With DFT-r2SCAN, we obtain for hexagonal InMn₂C [P6₃/mmc] a PDOS(E_F) of manganese 3d orbitals per eV per atom of Mn of 0.45, a PDOS(E_F) of indium 5s orbitals per eV per atom of In of 0.006, a PDOS(E_F) of indium 5p orbitals per eV per atom of In of 0.082 and a PDOS(E_F) of carbon 2p orbitals per eV per atom of C of 0.022.
Calculations on tetragonal SnAg₂La₅ [I4/mcm] with DFT-r2SCAN yield a PDOS(E_F) of lanthanum 5d orbitals per eV per atom of La of 1.21, a PDOS(E_F) of lanthanum 4f orbitals per eV per atom of La of 0.11, a PDOS(E_F) of silver 4d orbitals per eV per atom of Ag of 0.068, a PDOS(E_F) of tin 5s orbitals per eV per atom of Sn of 0.036 and a PDOS(E_F) of tin 5p orbitals per eV per atom of Sn of 0.25.
Calculations on V6WCo [Pm-3] with DFT-r2SCAN yield a PDOS(E_F) of vanadium 3d orbitals per eV per atom of V of 1.08, a PDOS(E_F) of tungsten 5d orbitals per eV per atom of W of 0.70 and a PDOS(E_F) of cobalt 3d orbitals per eV per atom of Co of 0.77.
Calculations on tetragonal Cr₅W₄V [P4/mmm] with DFT-r2SCAN yield a PDOS(E_F) of vanadium 3d orbitals per eV per atom of V of 0.40, a PDOS(E_F) of tungsten 5d orbitals per eV per atom of W of 0.16 and a PDOS(E_F) of chromium 3d orbitals per eV per atom of Cr of 0.33.
Calculations on tetragonal Rh₃Mg [I4/mmm] with DFT-r2SCAN yield a PDOS(E_F) of rhodium 4d orbitals per eV per atom of Rh of 0.81.
Calculations on rhombohedral La₈AsP₃Se₄ [R3̄m] with r2SCAN+rVV10 yield a PDOS(E_F) of lanthanum 5d orbitals per eV per atom of La of 0.62, a PDOS(E_F) of lanthanum 4f orbitals per eV per atom of La of 0.10, a PDOS(E_F) of arsenic 4s orbitals per eV per atom of As of 0.001, a PDOS(E_F) of arsenic 4p orbitals per eV per atom of As of 0.074, a PDOS(E_F) of phosphorus 3p orbitals per eV per atom of P of 0.063 and a PDOS(E_F) of selenium 4p orbitals per eV per atom of Se of 0.065.
Calculations on rhombohedral Rh₄Ti₃Mg [R3̄m] with DFT-r2SCAN yield a PDOS(E_F) of titanium 3d orbitals per eV per atom of Ti of 1.60 and a PDOS(E_F) of rhodium 4d orbitals per eV per atom of Rh of 0.84.
Calculations on tetragonal InZnAu₂Ba [I4̄m2] with DFT-r2SCAN yield a PDOS(E_F) of barium 5d orbitals per eV per atom of Ba of 0.67, a PDOS(E_F) of gold 5d orbitals per eV per atom of Au of 0.075, a PDOS(E_F) of zinc 3d orbitals per eV per atom of Zn of 0.005, a PDOS(E_F) of indium 5s orbitals per eV per atom of In of 0.067 and a PDOS(E_F) of indium 5p orbitals per eV per atom of In of 0.86.
Calculations on rhombohedral GaFe₄Ta₃ [R3̄m] with DFT-r2SCAN yield a PDOS(E_F) of tantalum 5d orbitals per eV per atom of Ta of 0.39, a PDOS(E_F) of iron 3d orbitals per eV per atom of Fe of 0.38, a PDOS(E_F) of gallium 4s orbitals per eV per atom of Ga of 0.009 and a PDOS(E_F) of gallium 4p orbitals per eV per atom of Ga of 0.18.
Calculations on Ca2NiIrSn4 [Amm2] with DFT-r2SCAN yield a PDOS(E_F) of calcium 3d orbitals per eV per atom of Ca of 0.24, a PDOS(E_F) of nickel 3d orbitals per eV per atom of Ni of 0.42, a PDOS(E_F) of iridium 5d orbitals per eV per atom of Ir of 0.44, a PDOS(E_F) of tin 5s orbitals per eV per atom of Sn of 0.076 and a PDOS(E_F) of tin 5p orbitals per eV per atom of Sn of 0.28.
With DFT-r2SCAN, we obtain for tetragonal Sn₆InLa [P4/mmm] a PDOS(E_F) of lanthanum 5d orbitals per eV per atom of La of 0.43, a PDOS(E_F) of lanthanum 4f orbitals per eV per atom of La of 0.12, a PDOS(E_F) of indium 5s orbitals per eV per atom of In of 0.25, a PDOS(E_F) of indium 5p orbitals per eV per atom of In of 0.11, a PDOS(E_F) of tin 5s orbitals per eV per atom of Sn of 0.046 and a PDOS(E_F) of tin 5p orbitals per eV per atom of Sn of 0.28.
With DFT-r2SCAN, we obtain for monoclinic Ga₃Pt₂Y [C2/m] a PDOS(E_F) of yttrium 4d orbitals per eV per atom of Y of 0.64, a PDOS(E_F) of platinum 5d orbitals per eV per atom of Pt of 0.26, a PDOS(E_F) of gallium 4s orbitals per eV per atom of Ga of 0.045 and a PDOS(E_F) of gallium 4p orbitals per eV per atom of Ga of 0.33.